Computed values

BaAgAl2Si (space group Imm2) | r2SCAN meta-GGA | calculated band gap: 0.00 eV